Calculated properties

DFT-r2SCAN run on NbC (Fm-3m), interstitial W finished: QTAIM atomic charge q(W) = 0.92 e, μ(W) = 0.0 μB, defect relaxation volume = 27.1 Å^3, minimum W-C distance = 1.98 Å, minimum W-Nb distance = 2.28 Å